Calculated properties

compound; theory; remark; refractive index at 633 nm
amorphous Zn0.76In0.24O1.12; r2SCAN with HSE06's shift; a learned potential made the glass; 2.184